Calculated properties

Task: estimate the LDA result for PuIn₂ intermetallic [Fd-3m, no. 227].
Answer: total magnetic moment per atom 1.9 μB per atom

Q: What does PBEsol+SOC give for nickel molybdenum fluoride (NiMoF₆) [R-3, no. 148] (+2.4% uniaxial strain along [0001])?
A: The total magnetic moment per atom is 0.0 μB per atom.

Q: What does r2SCAN give for Os₄FeGa₅ intermetallic [P4/mmm, no. 123] (-0.8% biaxial strain in the (110) plane)?
A: The total magnetic moment per atom is 0.2 μB per atom.

Q: What does SOGGA give for Li₄MnVP₃O₁₂ [P1, no. 1]?
A: The total magnetic moment per atom is 0.3 μB per atom.

Q: What does r2SCAN+rVV10 give for niobium chromium nitride (Nb₃CrN₃) [Immm, no. 71]?
A: The total magnetic moment per atom is 0.2 μB per atom.

Task: estimate the PBEsol+U+SOC result for Eu2SiN2O2 [P-3m1] (at 2 GPa).
Answer: total magnetic moment per atom 1.7 μB per atom

Q: What does r2SCAN+D3(BJ) give for ZrV3S5Te3 [P3m1] (on the lattice of ZrMo3S5Te3)?
A: The total magnetic moment per atom is 0.3 μB per atom.

Task: estimate the r2SCAN+rVV10 result for MnPdSeS₃ [Cm, no. 8] (+1.6% uniaxial strain along [010], other dimensions held).
Answer: total magnetic moment per atom 0.5 μB per atom